PBEsol ΔSCF on r2SCAN geometries gives the silicon–nitrogen complex (SiZr–NO) in m-ZrO₂ (charge +3, on the O site with 3 Zr at 2.05 to 2.16 Å, atom: Zr with 6 O at 2.03 to 2.23 Å and 1 N at 2.57 Å, 2.2 Å from the defect) (remark: such values missed their lab check, which had only other elements) a Zr 3d core-level binding energy shift from the defect-free crystal of 0.54 eV.